Computed values

Calculations on Na₂LiS₃ (space group Amm2) (-1% biaxial strain in the (001) plane) with DFT (PBEsol) yield an average electron effective mass of 0.32 m_e.

Calculations on Cs₂PbSnCl₆ (space group P4/mmm) with PW91 yield an average electron effective mass of 0.25 m_e.